DFT results

ZnAlAsS (space group R3m), (11-20) slab, slab thickness = 7.8 Å; r²SCAN+rVV10; CBM depth below vacuum 3.59 eV
orthorhombic TlO4Cl, (001) slab, slab thickness = 11.2 Å; HSE06; CBM depth below vacuum 2.15 eV
CuIrS2 (space group P21/m), (110) slab, slab thickness = 12.2 Å; vdW-DF2; CBM depth below vacuum 4.85 eV
PdCo2Ta4Se12, neutral Co antisite on the Se site (site 3 of 6) in a sheet, 38-atom simulation cell; r²SCAN; CBM depth below vacuum 5.21 eV
PbS2 (space group Pnnm), (001) surface, 10.9 Å film; HSE06; CBM depth below vacuum 3.63 eV
Cu2HfS3 (space group P21/m), (100) slab, slab thickness = 18.1 Å; HSE12s+SOC; CBM depth below vacuum 4.11 eV
SrSn2Te3 (space group Pmc21), (110) slab, slab thickness = 12.1 Å; HSE06; CBM depth below vacuum 3.21 eV
InGa3P3Sb (space group P3m1), (11-20) slab, slab thickness = 4.0 Å; r²SCAN; CBM depth below vacuum 3.70 eV
FeP4 (space group C2221), (010) slab, slab thickness = 10.1 Å; r²SCAN+rVV10; CBM depth below vacuum 4.35 eV
KLiS, slab model of the (100) surface, t ≈ 13 Å, outermost K atoms replaced with Cs; LDA; CBM depth below vacuum 0.99 eV
FrTl2Cl3 (space group I4/mmm), (100) slab, slab thickness = 4.7 Å; r²SCAN+SOC; CBM depth below vacuum 1.86 eV
CaHgI2 (space group R-3m), (11-20) slab, slab thickness = 19.7 Å; HSE06; CBM depth below vacuum 2.12 eV
ZrWMoS6, free-standing 2D crystal; r²SCAN+SOC; CBM depth below vacuum 5.93 eV
BaPdCl4 (space group Pbcn), (010) surface, 12.4 Å film; PBEsol; CBM depth below vacuum 4.19 eV
Zn6S5Se (space group P31m), (10-10) slab, slab thickness = 11.4 Å; GAM; CBM depth below vacuum 3.41 eV
MgCdZnTe3 (space group Imm2), (010) slab, slab thickness = 11.2 Å; LDA; CBM depth below vacuum 3.82 eV
ScAgTe2 (space group R3m), (11-20) slab, slab thickness = 4.2 Å; HISS+SOC; CBM depth below vacuum 3.56 eV
GaAl2As3 (space group Cmc21), (110) slab, slab thickness = 12.0 Å; HSE06; CBM depth below vacuum 3.61 eV
NaLi2LaP2 (space group P-3m1), (10-10) slab, slab thickness = 11.1 Å; BLYP+D3; CBM depth below vacuum 2.62 eV
Ba2TiSe4 (space group I4/mmm), (100) slab, slab thickness = 4.9 Å; HSE06; CBM depth below vacuum 3.20 eV
NaReF6 (space group Fm-3m), (001) surface, 8.4 Å film; HSE06 (remark: doubtful); CBM depth below vacuum 5.71 eV
2H-MoSSe (space group P63mc), sheet, 2 layers; r²SCAN+D3(BJ) (remark: doubtful); CBM depth below vacuum 5.17 eV
LiCrBr4, neutral Cr antisite on the Li site in a sheet, 36-atom simulation cell; HISS (remark: doubtful); CBM depth below vacuum 5.22 eV
SnGeSeTe (space group R3m), (11-20) slab, slab thickness = 8.4 Å; r²SCAN; CBM depth below vacuum 4.00 eV